Computed values

ZnO (P63mc) with Re on 2.78% of the Zn sites (1.2×10²¹ cm⁻³), periodic array of neutral dopants, at the undoped r2SCAN lattice, site symmetry 1, no spin-orbit coupling
functional: r2SCAN meta-GGA
remark: not checked against measurements; another form is close in energy, and other methods may prefer it
theoretical centroid of the lowest majority-spin Re-d-derived gap state relative to E_VBM: 0.34 eV
theoretical bottom of the lowest majority-spin Re d level in the gap (above the valence band edge): 0.32 eV
theoretical top of the lowest majority-spin Re d level in the gap above the valence band edge: 0.36 eV
filling of the lowest in-gap Re d level (majority spin): 100 %
share on Re of the lowest majority-spin Re d level in the gap: 64 %